Computed values

* Ga2Te3 in Imm2: r2SCAN+rVV10 and r2SCAN (remark: signs depend on the cell's orientation) piezoelectric stress constant (e$_{15}$) 0.14 C/m², piezoelectric stress constant (e$_{24}$) 0.18 C/m², piezoelectric stress constant (e$_{31}$) 0.12 C/m², piezoelectric stress constant (e$_{32}$) 0.16 C/m², piezoelectric stress constant (e$_{33}$) 0.13 C/m²
* KHC$_4$O$_4$Cl$_2$ in P1, triclinic: DFT-r2SCAN (remark: signs depend on the cell's orientation) piezoelectric stress constant (e$_{31}$) -0.15 C/m², piezoelectric stress constant (e$_{32}$) -0.15 C/m², piezoelectric stress constant (e$_{33}$) -0.32 C/m², piezoelectric stress constant (e$_{34}$) -0.05 C/m², piezoelectric stress constant (e$_{35}$) 0.00 C/m², piezoelectric stress constant (e$_{36}$) -0.03 C/m²
* ZnBeTe2 in Cm: r2SCAN+rVV10 and r2SCAN (remark: signs depend on the cell's orientation) piezoelectric stress constant (e$_{31}$) -0.05 C/m², piezoelectric stress constant (e$_{32}$) 0.07 C/m², piezoelectric stress constant (e$_{33}$) -0.05 C/m², piezoelectric stress constant (e$_{35}$) 0.06 C/m²
* TlV$_5$S$_8$ in Cm, monoclinic: r2SCAN and PBEsol+U (remark: signs depend on the cell's orientation) piezoelectric stress constant (e$_{11}$) 0.16 C/m², piezoelectric stress constant (e$_{12}$) 0.12 C/m², piezoelectric stress constant (e$_{13}$) -0.12 C/m², piezoelectric stress constant (e$_{15}$) -0.03 C/m², piezoelectric stress constant (e$_{24}$) -0.17 C/m², piezoelectric stress constant (e$_{26}$) 0.19 C/m²
* RbBe$_2$F$_5$ in C2, monoclinic: DFT-r2SCAN (remark: signs depend on the cell's orientation) piezoelectric stress constant (e$_{34}$) 0.00 C/m², piezoelectric stress constant (e$_{36}$) -0.03 C/m²
* MgGa2S4 in I-4: DFT-r2SCAN (remark: signs depend on the cell's orientation) piezoelectric stress constant (e$_{14}$) -0.16 C/m², piezoelectric stress constant (e$_{15}$) -0.02 C/m², piezoelectric stress constant (e$_{31}$) -0.05 C/m², piezoelectric stress constant (e$_{36}$) -0.26 C/m²
* Mo$_2$TeSe$_3$ in P-6m2, hexagonal: r2SCAN+rVV10 and r2SCAN (remark: signs depend on the cell's orientation) piezoelectric stress constant (e$_{22}$) -0.05 C/m²
* Mg3BeAl8O16 in P63mc: DFT-r2SCAN (remark: signs depend on the cell's orientation) piezoelectric stress constant (e$_{15}$) -0.02 C/m², piezoelectric stress constant (e$_{31}$) 0.05 C/m², piezoelectric stress constant (e$_{33}$) -0.02 C/m²
* alpha-BaAlF$_5$: DFT-r2SCAN (remark: signs depend on the cell's orientation) piezoelectric stress constant (e$_{14}$) -0.13 C/m², piezoelectric stress constant (e$_{25}$) 0.02 C/m², piezoelectric stress constant (e$_{36}$) -0.15 C/m²
* CdZnS2 in Cm: DFT-r2SCAN (remark: signs depend on the cell's orientation) piezoelectric stress constant (e$_{11}$) 0.28 C/m², piezoelectric stress constant (e$_{12}$) -0.08 C/m², piezoelectric stress constant (e$_{13}$) -0.16 C/m², piezoelectric stress constant (e$_{15}$) 0.10 C/m², piezoelectric stress constant (e$_{24}$) -0.23 C/m², piezoelectric stress constant (e$_{26}$) -0.10 C/m²
* BaNiF4 in Cmc21: r2SCAN+U and HSE06 (remark: signs depend on the cell's orientation) piezoelectric stress constant (e$_{15}$) 0.00 C/m², piezoelectric stress constant (e$_{24}$) 0.59 C/m², piezoelectric stress constant (e$_{31}$) -0.03 C/m², piezoelectric stress constant (e$_{32}$) -0.20 C/m², piezoelectric stress constant (e$_{33}$) -0.58 C/m²
* GeNb$_2$O$_6$ in Cc, monoclinic: DFT-r2SCAN (remark: signs depend on the cell's orientation) piezoelectric stress constant (e$_{31}$) 0.61 C/m², piezoelectric stress constant (e$_{32}$) 0.32 C/m², piezoelectric stress constant (e$_{33}$) 0.33 C/m², piezoelectric stress constant (e$_{35}$) 0.33 C/m²
* ZnIn$_2$Te$_3$S in P1, triclinic: r2SCAN+rVV10 and r2SCAN (remark: signs depend on the cell's orientation) piezoelectric stress constant (e$_{21}$) -0.01 C/m², piezoelectric stress constant (e$_{22}$) 0.05 C/m², piezoelectric stress constant (e$_{23}$) 0.00 C/m², piezoelectric stress constant (e$_{24}$) -0.10 C/m², piezoelectric stress constant (e$_{25}$) 0.16 C/m², piezoelectric stress constant (e$_{26}$) 0.00 C/m²
* Cd5(BO3)3F in Cm: DFT-r2SCAN (remark: signs depend on the cell's orientation) piezoelectric stress constant (e$_{11}$) 0.33 C/m², piezoelectric stress constant (e$_{12}$) 0.61 C/m², piezoelectric stress constant (e$_{13}$) 0.04 C/m², piezoelectric stress constant (e$_{15}$) 0.03 C/m², piezoelectric stress constant (e$_{24}$) 0.27 C/m², piezoelectric stress constant (e$_{26}$) 0.78 C/m²
* MgZn$_3$Se$_4$ in P-43m, cubic: DFT-r2SCAN (remark: signs depend on the cell's orientation) piezoelectric stress constant (e$_{14}$) 0.06 C/m²
* La3Mo2O10 in P1: r2SCAN+U and HSE06 (remark: signs depend on the cell's orientation) piezoelectric stress constant (e$_{21}$) 0.28 C/m², piezoelectric stress constant (e$_{22}$) 0.76 C/m², piezoelectric stress constant (e$_{23}$) 0.20 C/m², piezoelectric stress constant (e$_{24}$) -0.02 C/m², piezoelectric stress constant (e$_{25}$) 0.01 C/m², piezoelectric stress constant (e$_{26}$) 0.46 C/m²
* MgNb$_3$O$_8$ in Cm, monoclinic: PBEsol+U (remark: signs depend on the cell's orientation) piezoelectric stress constant (e$_{31}$) 0.02 C/m², piezoelectric stress constant (e$_{32}$) -0.34 C/m², piezoelectric stress constant (e$_{33}$) -0.20 C/m², piezoelectric stress constant (e$_{35}$) -0.12 C/m²
* ZnTe in P6$_3$mc, hexagonal: r2SCAN+rVV10 and r2SCAN (remark: signs depend on the cell's orientation) piezoelectric stress constant (e$_{15}$) 0.02 C/m², piezoelectric stress constant (e$_{31}$) 0.02 C/m², piezoelectric stress constant (e$_{33}$) -0.06 C/m²
* ZnGa$_2$S$_4$ in P-42m, tetragonal: DFT-r2SCAN (remark: signs depend on the cell's orientation) piezoelectric stress constant (e$_{14}$) 0.14 C/m², piezoelectric stress constant (e$_{36}$) 0.12 C/m²
* AuSiAs in C2: DFT-r2SCAN (remark: signs depend on the cell's orientation) piezoelectric stress constant (e$_{14}$) -0.09 C/m², piezoelectric stress constant (e$_{16}$) 0.09 C/m², piezoelectric stress constant (e$_{21}$) 0.07 C/m², piezoelectric stress constant (e$_{22}$) 0.13 C/m², piezoelectric stress constant (e$_{23}$) 0.04 C/m², piezoelectric stress constant (e$_{25}$) -0.14 C/m²
* BaGaGeH in P3m1, trigonal: DFT-r2SCAN (remark: signs depend on the cell's orientation) piezoelectric stress constant (e$_{15}$) 0.23 C/m², piezoelectric stress constant (e$_{22}$) 0.07 C/m², piezoelectric stress constant (e$_{31}$) -0.41 C/m², piezoelectric stress constant (e$_{33}$) 0.20 C/m²
* PdSi$_3$P$_2$ in P1, triclinic: DFT-r2SCAN (remark: signs depend on the cell's orientation) piezoelectric stress constant (e$_{31}$) -0.06 C/m², piezoelectric stress constant (e$_{32}$) -0.04 C/m², piezoelectric stress constant (e$_{33}$) 0.19 C/m², piezoelectric stress constant (e$_{34}$) -0.27 C/m², piezoelectric stress constant (e$_{35}$) 0.06 C/m², piezoelectric stress constant (e$_{36}$) 0.02 C/m²
* C$_5$H$_{12}$CdCl$_3$N in Cc, monoclinic: r2SCAN+rVV10 and r2SCAN (remark: signs depend on the cell's orientation) piezoelectric stress constant (e$_{11}$) 0.05 C/m², piezoelectric stress constant (e$_{12}$) 0.02 C/m², piezoelectric stress constant (e$_{13}$) -0.04 C/m², piezoelectric stress constant (e$_{15}$) 0.03 C/m², piezoelectric stress constant (e$_{24}$) 0.02 C/m², piezoelectric stress constant (e$_{26}$) 0.02 C/m²
* NaBaBi in P-62m, hexagonal: r2SCAN+rVV10 and r2SCAN (remark: signs depend on the cell's orientation) piezoelectric stress constant (e$_{11}$) 0.11 C/m²